Simulation summary

1. t-phase ZrO$_{2}$ (P42/nmc) doped with 6.25% Al (cation-site basis) and 3.12% Cl (anion-site basis), fully relaxed Zr$_{30}$Al$_{2}$O$_{62}$Cl$_{2}$ supercell, one special quasi-random structure: r2SCAN+rVV10 Bader charge of Al (average) 2.57 e, Bader charge of Zr (average) 2.69 e, Bader charge of O (average) -1.36 e, Bader charge of Cl (average) -0.75 e
2. Zn-Hf co-doped h-BN-like AlN (16.7% Zn, 16.7% Hf of cation sites), constrained to be planar, in-plane lattice fixed to that of wurtzite (0001) at +1% biaxial strain, one Al$_{32}$Zn$_{8}$Hf$_{8}$N$_{48}$ special quasirandom structure: r2SCAN+rVV10 Bader charge of Al (average) 2.52 e, Bader charge of Zn (average) 1.12 e, Bader charge of Hf (average) 2.33 e, Bader charge of N (average) -2.25 e
3. (Al, V)-codoped t-ZrO$_{2}$ (P42/nmc) with dopants on 3.12% and 3.12% of cation sites, respectively, fully relaxed Zr$_{30}$AlVO$_{64}$ supercell, one special quasi-random structure: r2SCAN+rVV10 Bader charge of Al (average) 2.59 e, Bader charge of Zr (average) 2.70 e, Bader charge of V (average) 2.32 e, Bader charge of O (average) -1.34 e
4. layered hexagonal (held flat) AlN with Mg on 12.5% of the cation sites and Hf on 12.5% of the cation sites, with the dopants filling whole columns along c, no applied stress or strain, modeled with an Al$_{36}$Mg$_{6}$Hf$_{6}$N$_{48}$ cell: r2SCAN+rVV10 Bader charge of Al (average) 2.52 e, Bader charge of Hf (average) 2.35 e, Bader charge of Mg (average) 1.71 e, Bader charge of N (average) -2.40 e